[DD-PBE0] V_O filled by one H in low-density amorphous InGaZnO4 (mass density 4.75 g/cm³), site-averaged (remark: a learned potential made the glass; not checked against measurements; leaves out levels buried in the valence band, so may be too shallow; some of its traps are shallow in r2SCAN, and may ionise in a larger cell): EKS − E_CBM for the filled defect level, q = -1 = -1.97 eV
[HSE06 hybrid DFT] one F atom replacing one O atom in amorphous In-Zn oxide (In:Zn atomic ratio 1:1), on a fourfold-coordinated O site with Zn (1.97, 1.98, 2.02 Å) and In (2.21 Å) neighbors in the pristine host (remark: a learned potential made the glass; not checked against measurements; one site in one model): ΔE for filling V_O with ½F2 (q = 0 → +1, EF = E_CBM, negative if favorable) = -5.33 eV, ΔE for filling V_O with ½F2 (q = +2 → +1, EF = E_CBM, negative if favorable) = -4.39 eV
[PBEsol on r2SCAN geometries] an extra Ga atom in amorphous WN, relaxed from the largest voids, mean over sites (remark: not checked against measurements; a learned potential made the glass; the glass settled further at some sites): insertion energy relative to bulk Ga = 0.44 eV
[rev-vdW-DF2] CHOH on Ru(0001) with 5.9 preadsorbed CO per nm², in-plane cell area 1.02 nm² (remark: this method missed its lab check on clean surfaces; an adsorbed state may be short-lived): formation energy E_f with respect to gaseous CH4, H2O and H2 = 0.93 eV
[rev-vdW-DF2] H-covered (000-1) surface of 4H-SiC with steps one bilayer high, band of the Si-H stretch of SiH bonded to three C (2 modes per cell) at the reacting site before the step H* + H* → H2(g) (at two neighbouring atoms of a step's edge (Si-H and Si-H); with very narrow terraces), in-plane cell area of 2.6 nm²: mean harmonic wavenumber weighted by IR intensity = 2069 cm⁻¹
[HSE06-D3(BJ)//r2SCAN+rVV10] bare wurtzite ZnO(10-10), ligand transfer O* + COF2 → O-COF* + F*, which hands F to a top Zn atom (originally bonded to 3 O), 1.34 nm² cell (remark: not checked against measurements): activation energy from the adsorbed state = 0.25 eV, transition state energy with respect to the separated reactants = -1.16 eV, activation barrier in the reverse direction = 1.09 eV
[r2SCAN meta-GGA] W2C in P-31m, #162, Ni diffusion via vacancies, on the W sublattice, in a pair with one W vacancy (remark: this method missed its lab check): Ea for diffusion at constant cv = 2.53 eV
[ωB97M-V//r2SCAN+rVV10] Ge(110):H, reaction SiH2Cl2(g) + H* → SiHCl2* + H2(g) (exchange with a surface group; the two bonds swap partners) at a surface Ge atom, A = 1.36 nm² per surface cell (remark: not checked against measurements): activation energy from the adsorbed state = 2.51 eV, ETS relative to separated reactants = 2.23 eV, reverse activation energy from the adsorbed products = 2.61 eV, energetic span of the reaction path, desorption included (largest rise from any state to a later one) = 2.51 eV
[B2GP-PLYP-D3(BJ)//ωB97X-D3(BJ)] gaseous CoCl2(tmeda)⁺, quintet, cation of: dichloro(tetramethylethylenediamine)cobalt: quintet-to-triplet electronic energy change = 0.51 eV
[RPBE] Ir self-diffusion along the Σ5 (001) twist grain boundary in fcc Ir (remark: the same calculation in r2SCAN missed its lab check): energy of formation of an Ir vacancy = 1.08 eV
[ωB97M-V//PBE0-D3(BJ)] gas-phase reaction IrH(PF3)4 + NH3 → Ir(NH2)(PF3)4 + H2 (remark: not checked against measurements; a lower saddle may have been missed; the barrier from the reactants' complex may be much higher): enthalpy of activation at 298 K (one step, relative to separated reactants) = 330.7 kJ mol⁻¹, Δ‡G (one step, 298 K, 1 bar, from separated reactants) = 357 kJ mol⁻¹, Δ‡G (one step, 500 K, 1 bar, from separated reactants) = 379 kJ mol⁻¹, Δ‡G (one step, 700 K, 1 bar, from separated reactants) = 403 kJ mol⁻¹
[ωB97X-D3(BJ)] product complex of the gas-phase protolysis RhCp(CO)2 + HCl → RhCl(CO)2 + CpH, spin multiplicity 1: Rh–C separation for the bond that undergoes scission in the reaction = 2.31 angstrom, Mayer bond order for the rhodium–carbon bond that undergoes cleavage in the reaction = 0.74, H–Cl separation for the bond that undergoes scission in the reaction = 4.99 angstrom, Mayer bond order for the hydrogen–chlorine bond that undergoes cleavage in the reaction = 0.00, Rh–Cl distance (bond formed in the reaction) = 2.32 angstrom, Mayer bond order of the Rh–Cl bond formed in the reaction = 0.73
[ωB97X-D3(BJ)] product complex for SiCl3(CH2CH2CH3) + Si(OH)(OSiH3)3 → SiCl2(OH)(CH2CH2CH3) + SiCl(OSiH3)3 in the gas phase, singlet; second reactant: a molecular model of a lone silanol; surface modeled: silica: Si–Cl separation for the bond that undergoes scission in the reaction = 5.17 angstrom, Mayer bond order for the silicon–chlorine bond that undergoes cleavage in the reaction = 0.00, Si–O separation for the bond that undergoes scission in the reaction = 3.73 angstrom, Mayer bond order for the silicon–oxygen bond that undergoes cleavage in the reaction = 0.00, Si–O distance (bond formed in the reaction) = 1.62 angstrom, Mayer bond order of the Si–O bond formed in the reaction = 1.32
[DFT-LDA] w-Al0.75Sc0.25N with 6.25% Ge and 2.08% compensating vacancies on the cation sublattice, fully relaxed, single Al32Sc12Ge3N48 SQS (remark: the same calculation in r2SCAN+rVV10 missed its lab check): electromechanical coupling factor kt² = 18.1 %
[RPBE//rev-vdW-DF2] reaction cyclo[C(CH2CH3)(SiCl)CHCHCHCH]* → cyclo[C(CH2CH3)(Si)CHCHCHCH]* + Cl* on Si-terminated CoSi2(111) (remark: not checked against measurements): surface reaction energy ΔE, each adsorbate in its own cell = -0.51 eV
[transition-state theory on rev-vdW-DF2//r2SCAN+rVV10 (no better than guessing on published processes)] bare W(110) vs. amorphous Si3N4, NH2 and NH densities 4.3 and 4.3 nm⁻², initial uptake of methoxo(methyl)bis(methylcyclopentadienyl)hafnium after the inhibitor acetic acid (100 Pa; a full layer wherever it stays), under 10 Pa of precursor (remark: this method missed its lab check on sticking probabilities; first steps on ideal surfaces, not a film's selectivity; one patch of a glass that a learned potential made; the slab has a lower form; this approach missed its lab check on selectivity; uptake on Si3N4 may be too low; uptake on W(110) is rough): log10 of the ratio of the uptake rate on W(110) to that on Si3N4 at 150 °C = -28.8, log10 of the ratio of the uptake rate on W(110) to that on Si3N4 at 250 °C = -23.2, log10 of the ratio of the uptake rate on W(110) to that on Si3N4 at 350 °C = -19.3
[r2SCAN-D4//ωB97X-D3(BJ)] gas-phase dissociative electron attachment e⁻ + Ru(allyl)I(CO)3 → RuI(CO)3⁻ + allyl (remark: not checked against measurements): thermochemical threshold Eth(0 K) = -0.62 eV
[HSE06 on r2SCAN+rVV10 geometries] polar orthorhombic HfO2 (space group 29) with cation-site Sr at 3.12% and compensating O vacancies on 1.56% of the O sublattice, lattice-matched to the polar phase's (111) plane under +3% biaxial strain, own minimum-energy orientation, cation disorder from a single Hf31SrO63 SQS (remark: not checked against measurements): highest occupied electronic level measured from that of the polar Pca2_1 film, with energies lined up at the anions = 0.00 eV, conduction-band offset relative to the polar Pca21 film (anion-aligned) = 0.00 eV
[RPBE//rev-vdW-DF2] AlCl* → Al* + Cl* on Al-terminated Al3Ti(110) (remark: this method puts whole depositions too far uphill): surface reaction energy ΔE, each adsorbate in its own cell = 0.33 eV
[DD-PBE0] N on O's site in amorphous In-Ga-Zn oxide (In:Ga:Zn = 2:3:1), at an O site originally bonded to Ga at 1.86 Å, In at 2.05 Å, Ga at 2.23 Å (remark: a learned potential made the glass; not checked against measurements, and a related check on crystals missed; one site in one model; may include the glass's own relaxation): (+1/-1) thermodynamic transition level below the conduction band edge = 1.30 eV, (+1/-1) thermodynamic transition level above the valence band edge = 2.45 eV
[RPBE//rev-vdW-DF2] Ta(NH2)Br* dissociation to Ta(NH2)* + Br* over ε-TaN(10-11) with N termination: activation energy from the adsorbed reactant = 0.70 eV
[DFT-LDA] Mg-doped tetragonal (P42/nmc) HfO2 with Mg on 6.25% of cation sites and compensating vacancies on 3.12% of O sites, lattice-matched to the polar phase's (111) plane under +2% biaxial strain, own minimum-energy orientation, cation disorder from a single Hf30Mg2O62 SQS (remark: the same calculation in r2SCAN+rVV10 missed its lab check; the tetragonal cell is distorted, and is tetragonal only on average): εr^S (static, mean) = 26.8, clamped out-of-plane static dielectric constant, with the fourfold axis tilted about 55° from the normal = 22.4, ε_min^S (static, smallest principal value) = 19.8, ε2^S (static, ε1^S ≤ ε2^S ≤ ε3^S, principal values) = 28.1, largest principal static dielectric constant at fixed strain = 32.5
[PBE0-D3(BJ)//ωB97X-D3(BJ)] reaction GaHF2(g) + e⁻ → GaF2⁺(g) + H(g) + 2e⁻ (remark: not checked against measurements): thermochemical threshold Eth(0 K) = 12.55 eV
[rev-vdW-DF2//r2SCAN+rVV10] bare TiN(100), reaction [C2H5O]* + MoF6 → F* + [C2H5O]MoF5 at a full inhibitor layer of ethanol (bound by EtOH → C2H5O* + ½ H2; 6.7 per nm²), 1.78 nm² cell (remark: not checked against measurements; from a constrained structure, not a true saddle): ETS relative to the separated reactants = 0.40 eV